## MgNi14Cu (Amm2)
r2SCAN results
(ρλ)_max (worst transport axis): 9.58 ×10⁻¹⁶ Ω m²
transport spin polarization: 56 %

## Ca2Al3Si3O13 (P21/m)
r2SCAN results
energy offset ΔE to the next same-spin valence band: 0.02 eV
splitting between the highest spin-up and highest spin-down valence states: 0.11 eV

## Mn3Fe2O8 (Pmn21)
HSE06 results
maximum absolute site-projected moment within Fe spheres: 3.88 Bohr magnetons
maximum absolute site-projected moment within Mn spheres: 3.26 Bohr magnetons
maximum absolute site-projected moment within O spheres: 0.20 Bohr magnetons

## SrPt3O6 (Cmmm)
r2SCAN results
linear pressure coefficient of E_g: 13.8 meV/GPa
calculated band gap volume deformation potential: -2.74 eV
calculated logarithmic volume derivative of the minimum direct bandgap: -2.74 eV
bulk modulus of elasticity: 198 GPa